* rock-salt YSe (Fm-3m): SCAN density of electronic states g(E) within roughly 0.2 eV on either side of the Fermi level 0.490 states/eV per atom, Fermi-surface average of vF 8.563 10⁵ m/s
* Au1 Ni2 Sn4 (R-3m, rhombohedral): BLYP density of electronic states g(E) within roughly 0.2 eV on either side of the Fermi level 0.382 states/eV per atom
* Ag2 Ba1 Ge2 (I4/mmm, tetragonal), +2.4% axial strain along [100] at fixed cross-section: r²SCAN density of electronic states g(E) within roughly 0.2 eV on either side of the Fermi level 0.363 states/eV per atom, strain energy Es 4.025 meV atom⁻¹, uniaxial normal stress (compression negative) 2.459 GPa
* CeNi (Cmcm), +1% uniaxial strain along [010]: HISS density of electronic states g(E) within roughly 0.2 eV on either side of the Fermi level 0.601 states/eV per atom, Fermi-surface average of vF 3.213 10⁵ m/s
* LaAu2Li2 (I4/mmm), +1.6% biaxial strain in the (001) plane, other dimensions held: r2SCAN+D3(BJ) density of electronic states g(E) within roughly 0.2 eV on either side of the Fermi level 0.466 states/eV per atom
* Al1 Y1 Zn1 (P6_3/mmc, hexagonal): DFT-LDA (remark: doubtful: the average over energy may be far from the value at the Fermi level itself, and can even change the other way) density of electronic states g(E) within roughly 0.2 eV on either side of the Fermi level 0.602 states/eV per atom
* La3 Mg2 Sn1 (Cmmm, orthorhombic), +2.4% axial strain along [010] at fixed cross-section: r²SCAN density of electronic states g(E) within roughly 0.2 eV on either side of the Fermi level 0.923 states/eV per atom, strain energy Es 3.683 meV atom⁻¹, uniaxial normal stress (compression negative) 1.568 GPa
* Ga1 Mn1 Sc1 (P4/nmm, tetragonal): HSE density of electronic states g(E) within roughly 0.2 eV on either side of the Fermi level 0.438 states/eV per atom, electron spin polarization in an energy window around EF 13.37 %, largest atomic spin magnetic moment 3.810 Bohr magnetons
* LaMn2In2B (P4/mmm), on the lattice of LaRu2In2B: DFT-LDA density of electronic states g(E) within roughly 0.2 eV on either side of the Fermi level 0.948 states/eV per atom, electron spin polarization in an energy window around EF 20.20 %, largest atomic spin magnetic moment 2.195 Bohr magnetons
* N3 Ta2 Ti2 (I4/mmm, tetragonal): SOGGA density of electronic states g(E) within roughly 0.2 eV on either side of the Fermi level 0.485 states/eV per atom
* W2Ru7Ni (P3m1): BLYP density of electronic states g(E) within roughly 0.2 eV on either side of the Fermi level 0.924 states/eV per atom
* Cu1 O2 Tl1 (P6_3/mmc, hexagonal): TM density of electronic states g(E) within roughly 0.2 eV on either side of the Fermi level 0.536 states/eV per atom
* Ru3 V1 (I4/mmm, tetragonal): N12 density of electronic states g(E) within roughly 0.2 eV on either side of the Fermi level 1.139 states/eV per atom, Fermi-surface average of vF 4.180 10⁵ m/s
* Co4 Ni1 Ru1 Ti2 (R-3m, rhombohedral): r²SCAN (remark: doubtful) density of electronic states g(E) within roughly 0.2 eV on either side of the Fermi level 0.717 states/eV per atom, electron spin polarization in an energy window around EF -13.64 %, largest atomic spin magnetic moment 1.807 Bohr magnetons
* Au4 Bi4 Ca1 (I4/m, tetragonal): GGA-PBEsol density of electronic states g(E) within roughly 0.2 eV on either side of the Fermi level 0.389 states/eV per atom
* Au5 Fe3 (Cmmm, orthorhombic): r²SCAN density of electronic states g(E) within roughly 0.2 eV on either side of the Fermi level 0.691 states/eV per atom, electron spin polarization in an energy window around EF -61.22 %
* Au3 Ba2 Se2 Te2 (I4/mmm, tetragonal): r²SCAN density of electronic states g(E) within roughly 0.2 eV on either side of the Fermi level 0.210 states/eV per atom
* Nb6 Ta1 Zr1 (Amm2, orthorhombic): WC density of electronic states g(E) within roughly 0.2 eV on either side of the Fermi level 1.549 states/eV per atom
* Ni1 Pt6 Ru1 (P4/mmm, tetragonal): HISS density of electronic states g(E) within roughly 0.2 eV on either side of the Fermi level 0.324 states/eV per atom, electron spin polarization in an energy window around EF -17.05 %, largest atomic spin magnetic moment 2.782 Bohr magnetons
* ZrNi2Si2 (I4/mmm), +1% biaxial strain in the (001) plane: r²SCAN density of electronic states g(E) within roughly 0.2 eV on either side of the Fermi level 0.520 states/eV per atom, strain energy Es 1.977 meV atom⁻¹, mean in-plane normal stress in the tension-positive convention 2.391 GPa
* As2 Cr1 Zr6 (P-62m, hexagonal), under 5 GPa: GGA-PBEsol density of electronic states g(E) within roughly 0.2 eV on either side of the Fermi level 0.777 states/eV per atom
* Mg2 Sn1 Y3 (P-3m1, trigonal): mBEEF density of electronic states g(E) within roughly 0.2 eV on either side of the Fermi level 0.604 states/eV per atom
* Fe1 Ir1 La1 Sn2 (I-4m2, tetragonal): MS-PBEl (remark: not the ground state) density of electronic states g(E) within roughly 0.2 eV on either side of the Fermi level 0.598 states/eV per atom, electron spin polarization in an energy window around EF 16.67 %, largest atomic spin magnetic moment 2.597 Bohr magnetons
* Se6 Sn1 Ti2 (P-31m, trigonal): rev-vdW-DF2 density of electronic states g(E) within roughly 0.2 eV on either side of the Fermi level 0.404 states/eV per atom, VRH shear modulus G 16.96 GPa, modulus of elasticity (Hill average) 44.04 GPa, elastic stiffness constant C11 84.69 GPa, elastic stiffness constant C12 33.60 GPa, elastic stiffness constant C13 24.04 GPa